Simulation summary

Within r²SCAN+rVV10, a C atom (in a molecule with no bond to the surface; bonded to 2 C and N) of intact adsorbed aniline on dimerized Si(100) (2×1) fully covered by OH/H pairs, one per dimer, with the OH groups in line along one side of the row (coverage 0.85 per nm²) is found to have a C-C bond distance of 1.39 Å, a carbon–nitrogen bond length of 1.41 Å and a vertical distance above the highest heavy atom of the adsorbate-free surface of 2.2 Å.
A C atom (in a molecule with no bond to the surface; bonded to 3 H and C; one of 2 alike) of intact adsorbed SiMe3(NEt2) on (101) surface of α-cristobalite SiO₂ with a single-silanol density of 4.9 nm⁻² (coverage 0.61 per nm²) was studied in r²SCAN ΔSCF on r²SCAN+rVV10 geometries (remark: not checked against measurements), where its core-level C 1s binding-energy shift (relative to C bonded to 3 H and C in gaseous SiMe3(NEt2)) equals 0.00 eV, its initial-state part of the C 1s shift (relative to C bonded to 3 H and C in gaseous SiMe3(NEt2)) equals 0.55 eV and its final-state (screening) part of the C 1s shift (relative to C bonded to 3 H and C in gaseous SiMe3(NEt2)) equals -0.55 eV.
Within harmonic transition-state theory on optB88-vdW//rev-vdW-DF2, BHCl₂* → BCl₂* + H* on Ni(111) (remark: the same calculation in rev-vdW-DF2 missed its lab check on barriers) is found to have a lg(k_fwd/s⁻¹) at 200 °C of 12.0, a lg(k_fwd/s⁻¹) at 300 °C of 12.4, a lg(k_fwd/s⁻¹) at 400 °C of 12.6, a lg(k_rev/s⁻¹) at 300 °C, site-normalised, unit coverages of 10.0 and a log10 of the reaction probability per gas-surface collision at 300 °C of 0.0.
SiCl₄ adsorbed on H-terminated 4H-SiC(000-1), with one H on each top C atom (coverage 1.02 per nm², intact) was studied in r²SCAN+rVV10, where its shortest nonbonded Cl···H distance between adsorbate Cl and surface H equals 2.96 Å and its largest Si-Cl bond length change, adsorbed minus free molecule equals 0.001 Å.